{"compound": "cubic FeNi", "space_group": "#221", "method": "PBE", "remark": "without LO-TO splitting", "highest-frequency Γ mode without LO–TO splitting [cm-1]": 203}
{"compound": "Cs2RbYCl6", "space_group": "Fm-3m", "method": "PBE", "remark": "without LO-TO splitting", "highest-frequency Γ mode without LO–TO splitting [cm-1]": 273}
{"compound": "cubic NbC (niobium monocarbide)", "space_group": "#216", "method": "LDA+SOC", "remark": "without LO-TO splitting", "highest-frequency Γ mode without LO–TO splitting [cm-1]": 614, "expt.": "NbC (Fm-3m): zone-centre TO phonon = 17 THz (zone-centre optical mode, TO and LO not distinguished)"}
{"compound": "1T-platinum diselenide", "space_group": "#164", "system": "-1% biaxial strain in the (0001) plane", "method": "rev-vdW-DF2", "remark": "without LO-TO splitting", "highest-frequency Γ mode without LO–TO splitting [cm-1]": 219}
{"compound": "trigonal TlAlPAs", "space_group": "#156", "method": "PBEsol", "remark": "without LO-TO splitting", "highest-frequency Γ mode without LO–TO splitting [cm-1]": 402}
{"compound": "ZrBrCl", "space_group": "P4/nmm", "method": "PBE", "remark": "without LO-TO splitting", "highest-frequency Γ mode without LO–TO splitting [cm-1]": 230}
{"compound": "cubic HfTa₃C₄", "space_group": "#221", "system": "+3% biaxial strain in the (111) plane, other dimensions held", "method": "PBE", "remark": "without LO-TO splitting", "highest-frequency Γ mode without LO–TO splitting [cm-1]": 599}
{"compound": "GaAlP2", "space_group": "P-4m2", "system": "+1% biaxial strain in the (001) plane, other dimensions held", "method": "PBE", "remark": "without LO-TO splitting", "highest-frequency Γ mode without LO–TO splitting [cm-1]": 413}